First-principles data

formula & space group & case & method & remark & result \\
\hline
α-cristobalite SiO2(101) surface with 4.9 single silanol groups per nm² & - & C atom (in C9H23HfN2O; bonded to 3 H and N; 3.9 Å above the adsorbate-free surface's top heavy atom) of the adsorbed product of the step O-Hf(NEtMe)3* + iPrOH → O-Hf(NEtMe)2(OiPr)* + HNEtMe (earlier: Hf(NEtMe)4 binds at O-H and loses NEtMe as HNEtMe), 0.61 nm⁻² coverage & PBEsol ΔSCF on r2SCAN+rVV10 geometries & not checked against measurements; the product may have lower forms & C 1s core-level shift relative to C bonded to 3 H and one N in gas-phase Hf(NEtMe)4 -0.13 eV \\
gas-phase reaction SnMe3(NEtMe) → SnMe3(NHMe) + C2H4 & - & - & transition-state theory on ωB97M(2)//PBE0-D3(BJ) & not checked against measurements & log10 of the HPL rate constant k∞ in s⁻¹ at 200 °C -14.5; log10 of the HPL rate constant k∞ in s⁻¹ at 300 °C -9.6; log10 of the HPL rate constant k∞ in s⁻¹ at 400 °C -6.1 \\
the gas-phase dissociative electron attachment e⁻ + IrH2F → IrHF + H⁻ & - & - & ωB97M-V//ωB97X-D3(BJ) & not checked against measurements; a ground state's spin is unsure & thermochemical onset at 0 K 2.33 eV \\
tetragonal (P42/nmc) HfO2 with Lu on 3.12% of the cation sites and Ta on 3.12% of the cation sites & - & stress-free, one quasi-random Hf30LuTaO64 cell & r2SCAN+rVV10 & not checked against measurements & pseudocubic short-axis length 5.052 Å; length of the middle pseudocubic axis 5.053 Å; maximum pseudocubic lattice parameter 5.180 Å \\
polar orthorhombic (Pca21) HfO2 & - & (111)-oriented film at +1% biaxial strain, lowest unconstrained polarization-switching path found for 32 formula units & HSE06 on r2SCAN+rVV10 geometries & - & theoretical bandgap (at the transition state) 6.1 eV \\
Ga2O3 & C2/m & β-Ga2O3 prototype, lattice parameters b < c < a, monoclinic angle β = 104°, equal biaxial tensile strains in (001), σ⊥ = 0 & r²SCAN & past the first instability in r2SCAN & perpendicular strain ε⊥ at an in-plane biaxial strain of 6% -3.0 %; perpendicular strain ε⊥ at an in-plane biaxial strain of 8% -3.8 %; perpendicular strain ε⊥ at an in-plane biaxial strain of 10% -4.4 %; perpendicular strain ε⊥ at an in-plane biaxial strain of 11% -4.5 %; perpendicular strain ε⊥ at an in-plane biaxial strain of 12% -4.3 % \\
polar o-Hf0.5Zr0.5O2 with 6.25% of the cations replaced by Al and 1.56% of the O sites left vacant as compensation & - & (001)-oriented film at -1% epitaxial strain, biaxial, one Hf15Zr15Al2O63 special quasirandom structure, uniform switching through the t-phase & HSE06 on r2SCAN+rVV10 geometries & the tetragonal structure is distorted & theoretical bandgap (at the transition state) 5.2 eV \\
the gas-phase dissociation Al(iBu)Cl2⁺ → AlCl2 + iBu⁺ (rearranged) & - & - & ωB97M-V//ωB97X-D3(BJ) & not checked against measurements & dissociation energy D_0 0.60 eV \\
wurtzite GaN co-doped with Ca (16.7% of cation sites) and Sn (16.7% of cation sites) & - & fully relaxed, single Ga32Ca8Sn8N48 SQS & GGA-PBEsol & not checked against measurements; the gap is narrow, which makes responses unsure & c-axis longitudinal speed of sound under open-circuit conditions 6.70 km/s \\
Cd single atom + V_Se(top) in free-standing 1H-WSe2 monolayer & - & - & r2SCAN+rVV10 & not checked against measurements & penetration barrier from above, relative to the landing site 5.25 eV; Ea for penetration of the sheet from below, from the landing site 5.06 eV \\
initially bare a-InGaZnO4 with 6.0 HCl adsorbed per nm² & - & 1.16 nm² surface cell & r2SCAN+rVV10 & a rebuilt layer, which a real surface needn't reach; from a provisional projection; one patch of a glass that a learned potential made & pre-modification mean ICOHP of the back bonds to O that survive, at surface In that becomes bonded to 1 added Cl -4.43 eV; bond-averaged ICOHP for intact back bonds from surface In with 1 added Cl to neighboring O, after modification -3.71 eV \\
gas-phase reaction GaCl(NMe2)2 → Ga(NMe2)2 + Cl & - & - & a collision-limit estimate on PBE0-D3(BJ) & not checked against measurements & log10 of an upper bound on the high-pressure rate constant in s⁻¹ at 200 °C -31.1; log10 of an upper bound on the high-pressure rate constant in s⁻¹ at 300 °C -22.7; log10 of an upper bound on the high-pressure rate constant in s⁻¹ at 400 °C -16.8 \\
the gas-phase reaction PH3 → PH2 + H & - & - & CCSD(T)//PBE0-D3(BJ) & - & ΔHr(T = 298 K) 342.1 kJ/mol \\
B2 LuIr & - & - & RPBE + Boltzmann transport with electron-phonon scattering & the same calculation in r2SCAN missed its lab check; may not be converged & electron-phonon resistivity ρe-ph at T = 295 K 3.77 micro-ohm cm; electron mean free path λ at 295 K, from the ρλ product and the phonon-limited resistivity 48.9 nm \\
wurtzite GaN co-doped with Mg (16.7% of cation sites) and Ta (8.33% of cation sites) & - & fully relaxed, single Ga36Mg8Ta4N48 SQS & HSE & not checked against measurements & c-axis longitudinal speed of sound under open-circuit conditions 7.31 km/s \\
gaseous CF3CF=CH2⁻ & - & doublet, anion of: 2,3,3,3-tetrafluoropropene & ωB97X-D3(BJ) & the ion is at best metastable & stockholder (Hirshfeld) charge on the CH2 group -0.35 e; lowest Hirshfeld charge on any C atom not bonded to H -0.20 e; maximum partial charge (Hirshfeld) on one C with no bonded H neighbors 0.14 e; Hirshfeld q_min(F) -0.17 e; maximum Hirshfeld partial charge among the F atoms -0.11 e; Hirshfeld spin population of the CH2 fragment 0.50 \\
[Ce(HO2)3(H2O)3] dissolved in water & - & roughly tricapped trigonal prismatic, doublet, ligand bound by 3 O and 3 OH, protonated at coordinated O ×3; ligand, in any protonation state: peroxide & B3LYP-D4/C-PCM with 12 explicit outer waters & - & average Ce–O(ligand) bond length 2.432 Å; mean bond length from Ce to the ligand's OH 2.594 Å; average Ce–OH₂ bond length 2.629 Å; number of hydrogen bonds donated to outer-sphere water molecules 9; hydrogen-bond number NHB (donor: outer waters, acceptor: solute) 9 \\
free-standing (111) slab of monoclinic (P21/c) Hf0.5Zr0.5O2 with 5 cation layers & - & alternating planes of hafnium and zirconium, oxygen atoms added as peroxide, 1 on each face per 49 Å² cell & r2SCAN+rVV10 & not checked against measurements & mean d(M–O_2c) on the lower-E_vac face 1.99 Å; Bader charge averaged over O sites bound to 2 cations on the face of lower vacuum level -1.23 e; mean d(M–O_3c) on the lower-E_vac face 2.13 Å; Bader charge averaged over O sites bound to 3 cations on the face of lower vacuum level -1.32 e; mean d(M–O_4c) on the lower-E_vac face 2.20 Å; Bader charge averaged over O sites bound to 4 cations on the face of lower vacuum level -1.35 e \\
N_O in amorphous In-Ga-Zn-O (In:Ga:Zn = 1:3:2) & - & Fermi energy set to the CBM, with respect to ½N2 and ½O2 & HISS & a learned potential made the glass; not checked against measurements, and a related check on crystals missed & formation energy spread (1σ) over sites at charge +1 0.42 eV; formation energy spread (1σ) over sites at charge -1 0.33 eV \\
the gas-phase reaction WO2(NMe2)2 → WO2H(NMe2) + MeN=CH2 & - & - & ωB97M(2)//PBE0-D3(BJ) & not checked against measurements & 298 K reaction enthalpy 174.0 kJ/mol \\
Si(CH3)2* → SiCH3* + CH3* on Mo(110) & - & - & harmonic transition-state theory on r2SCAN+rVV10//rev-vdW-DF2 & the same calculation in rev-vdW-DF2 missed its lab check on barriers & log10 of the rate constant of the forward reaction in s⁻¹ at 200 °C 10.5; log10 of the rate constant of the forward reaction in s⁻¹ at 300 °C 10.9; log10 of the rate constant of the forward reaction in s⁻¹ at 400 °C 11.2; log10(k_rev/s⁻¹) at 300 °C, per site at unit coverages 1.9 \\
gaseous tris(acetylacetonato)rhodium (Rh(acac)3) & - & Rh atom (bonded to 6 O), isolated gas-phase molecule & r2SCAN+rVV10 & - & d(Rh–O) 2.00 Å \\
the gas-phase dissociative ionization e⁻ + HfCpH → HfCp + H⁺ + 2 e⁻ & - & - & r2SCAN-D4//ωB97X-D3(BJ) & not checked against measurements; a ground state's spin is unsure; a structure keeps a stray imaginary mode & thermochemical onset at 0 K 16.71 eV \\
rutile GeO2 & P42/mnm & C on O's site, neutral, 1e20 defects/cm³, averaged over directions & HSE06 (partly with r2SCAN force constants) + T-matrix and Boltzmann transport & the same calculation in r2SCAN missed its lab check; the change in the bonds probably reaches beyond the atoms calculated & reduction in lattice thermal conductivity at 300 K 13 %; additional thermal resistivity at 300 K 2.7 m K/kW \\